{"compound": "alpha-copper indium diselenide (110) surface", "system": "t_film = 8.1 Å", "measured": "bulk CuInSe2 (chalcopyrite, I-42d): band gap = 1.04 eV", "method": "r2SCAN meta-GGA", "theoretical min. direct gap [eV]": 0.901}